Within r2SCAN meta-GGA, W17InAs2 (I-4m2) is found to have a crystal density of 16.61 g/cc, an energy above the lowest-energy combination of other phases of 77 meV/atom, a cohesive energy Ec of 7.15 eV atom⁻¹ and an electronic density of states at the Fermi level N(EF) of 0.45 per eV per atom.
Within r2SCAN meta-GGA, Nb4La3C7 (Immm) is found to have a crystal density of 6.63 g/cc, a cohesive energy Ec of 6.92 eV atom⁻¹ and an electronic density of states at the Fermi level N(EF) of 0.209 per eV per atom.
Cu11O3 (C2/c) was studied in r2SCAN meta-GGA, where its crystal density equals 7.29 g/cc, its energy above the lowest-energy combination of other phases equals 74 meV/atom, its cohesive energy Ec equals 3.93 eV atom⁻¹ and its electronic density of states at the Fermi level N(EF) equals 0.14 per eV per atom.
GaIn4Pd4Rh (R3m) was studied in HSE06+D3, where its crystal density equals 11.05 g/cc and its energy above the lowest-energy combination of other phases equals 78 meV/atom.
Within r2SCAN+rVV10, Ba2SiSe4 (Pnma) is found to have a crystal density of 4.97 g/cc, an energy above the lowest-energy combination of other phases of 22 meV/atom and a cohesive energy Ec of 4.56 eV atom⁻¹. As measured, Ba2SiSe4 (monoclinic, P21/m) has a density of 4.9 g/cm³ (calculated from X-ray cell).
Within r2SCAN+U, Mn7Ag8TeF48 (P1) is found to have a crystal density of 4.51 g/cc, an energy above the lowest-energy combination of other phases of 12 meV/atom and an electronic density of states at the Fermi level N(EF) of 0.25 per eV per atom.
Ir15TbLa16O48 (P1) was studied in r2SCANh, where its crystal density equals 9.76 g/cc and its energy above the lowest-energy combination of other phases equals 66 meV/atom.
MoPbBa2O6 (Cmc21) was studied in r2SCAN meta-GGA, where its crystal density equals 5.27 g/cc, its energy above the lowest-energy combination of other phases equals 77 meV/atom and its cohesive energy Ec equals 5.39 eV atom⁻¹.
Within r2SCAN+rVV10, NiRaC2 (I-4m2) (spin-unpolarized) is found to have a crystal density of 5.86 g/cc and a cohesive energy Ec of 5.51 eV atom⁻¹.
IrCaGe3 (Pm-3n) was studied in r2SCAN meta-GGA, where its crystal density equals 8.15 g/cc, its cohesive energy Ec equals 4.70 eV atom⁻¹ and its electronic density of states at the Fermi level N(EF) equals 0.299 per eV per atom.
La10Zn6O21 (P21) was studied in r2SCAN+U, where its crystal density equals 6.62 g/cc and its energy above the lowest-energy combination of other phases equals 54 meV/atom.
Sn3PtPb2O12 (Cmmm) was studied in r2SCAN+rVV10, where its crystal density equals 8.61 g/cc, its energy above the lowest-energy combination of other phases equals 42 meV/atom and its cohesive energy Ec equals 4.57 eV atom⁻¹.
Within r2SCAN meta-GGA, Y7As3Se6 (C2/m) is found to have a crystal density of 5.24 g/cc, an energy above the lowest-energy combination of other phases of 64 meV/atom and a cohesive energy Ec of 5.28 eV atom⁻¹.
NaScSe2 (R-3m) was studied in r2SCAN meta-GGA, where its crystal density equals 4.10 g/cc, its energy above the lowest-energy combination of other phases equals -138 meV/atom and its cohesive energy Ec equals 4.39 eV atom⁻¹.
Al2GeS2 (P-3m1) was studied in r2SCAN+D4, where its crystal density equals 2.86 g/cc and its energy above the lowest-energy combination of other phases equals 85 meV/atom.
La3NaSiSe3 (I4132) was studied in r2SCAN meta-GGA, where its crystal density equals 4.98 g/cc, its energy above the lowest-energy combination of other phases equals 27 meV/atom and its cohesive energy Ec equals 4.93 eV atom⁻¹.
Mn4Y3CaSrNaK2O16 (P-1) was studied in r2SCAN meta-GGA, where its crystal density equals 4.78 g/cc, its energy above the lowest-energy combination of other phases equals 37 meV/atom and its cohesive energy Ec equals 5.45 eV atom⁻¹.
InCuSiS4 (Cmcm) was studied in r2SCAN+rVV10, where its crystal density equals 4.05 g/cc, its energy above the lowest-energy combination of other phases equals 89 meV/atom and its cohesive energy Ec equals 4.02 eV atom⁻¹.
NbNaSeS (P63mc) was studied in r2SCAN+rVV10, where its crystal density equals 4.99 g/cc, its energy above the lowest-energy combination of other phases equals 7 meV/atom and its cohesive energy Ec equals 4.74 eV atom⁻¹.
Within r2SCAN+rVV10, RbCsTe3 (Cmc21) is found to have a crystal density of 4.67 g/cc, an energy above the lowest-energy combination of other phases of 12 meV/atom and a cohesive energy Ec of 2.71 eV atom⁻¹.
AlCoMn2 (F-43m) was studied in r2SCAN meta-GGA, where its crystal density equals 6.54 g/cc, its energy above the lowest-energy combination of other phases equals 29 meV/atom, its cohesive energy Ec equals 3.98 eV atom⁻¹ and its electronic density of states at the Fermi level N(EF) equals 0.22 per eV per atom.
KBe6I13 (R-3) was studied in r2SCAN+rVV10, where its crystal density equals 4.45 g/cc, its energy above the lowest-energy combination of other phases equals 84 meV/atom and its cohesive energy Ec equals 2.83 eV atom⁻¹.
Within r2SCAN meta-GGA, Th2N2Te (I4/mmm) is found to have a crystal density of 9.26 g/cc, an energy above the lowest-energy combination of other phases of -365 meV/atom and a cohesive energy Ec of 6.81 eV atom⁻¹. In experiments on it, the density is 9.44 g/cm³ (U2N2Sb type, X-ray density, X-ray diffraction).
FeBa2O4 (I4/mmm) was studied in r2SCAN meta-GGA, where its crystal density equals 6.28 g/cc, its energy above the lowest-energy combination of other phases equals 15 meV/atom, its cohesive energy Ec equals 5.31 eV atom⁻¹ and its electronic density of states at the Fermi level N(EF) equals 0.11 per eV per atom.
Within GGA-PBEsol, moganite (SiO2) (C2/c) is found to have a crystal density of 2.55 g/cc. In the lab, SiO2 (phase not stated) shows a density of 2.65 g/cm³ (crystalline).
Within r2SCAN meta-GGA, Zn8Ti9N6 (P-3) (spin-unpolarized) is found to have a crystal density of 6.20 g/cc, a cohesive energy Ec of 4.66 eV atom⁻¹ and an electronic density of states at the Fermi level N(EF) of 0.488 per eV per atom.
Within r2SCAN+rVV10, Sc4Cs2O7 (P21/c) is found to have a crystal density of 4.66 g/cc, an energy above the lowest-energy combination of other phases of 10 meV/atom and a cohesive energy Ec of 6.29 eV atom⁻¹.
Hf6C5Bi2 (R-3m) (no spin) was studied in r2SCAN meta-GGA, where its crystal density equals 12.17 g/cc, its cohesive energy Ec equals 7.18 eV atom⁻¹ and its electronic density of states at the Fermi level N(EF) equals 0.192 per eV per atom.
IrRuBaB2 (I-4m2) was studied in r2SCAN meta-GGA, where its crystal density equals 8.35 g/cc, its energy above the lowest-energy combination of other phases equals -25 meV/atom, its cohesive energy Ec equals 6.08 eV atom⁻¹ and its electronic density of states at the Fermi level N(EF) equals 0.54 per eV per atom.
Within r2SCAN meta-GGA, Ir2BaS4 (P21/m) is found to have a crystal density of 6.84 g/cc, an energy above the lowest-energy combination of other phases of 31 meV/atom and a cohesive energy Ec of 5.03 eV atom⁻¹.
Within r2SCAN meta-GGA, TiMn2Sr6Ge3O18 (Cmmm) is found to have a crystal density of 5.92 g/cc, an energy above the lowest-energy combination of other phases of 46 meV/atom and a cohesive energy Ec of 5.49 eV atom⁻¹.
KNaPtSiTe4 (I4/mcm) was studied in r2SCAN+rVV10, where its crystal density equals 5.62 g/cc, its energy above the lowest-energy combination of other phases equals 90 meV/atom and its cohesive energy Ec equals 3.48 eV atom⁻¹.